* sapphire (aluminum(III) oxide), defect pair of carbon substituting for oxygen and nitrogen substituting for oxygen (CO–NO), in the q = -1 charge state: DFT (r2SCAN) (remark: such values missed their lab check, which had only other elements) initial-state Al 2p binding-energy shift from the perfect crystal (one atom 3.4 Å from the defect's centre) -0.07 eV, initial-state Al 2p binding-energy shift from the perfect crystal (one atom 4.2 Å from the defect's centre) -0.77 eV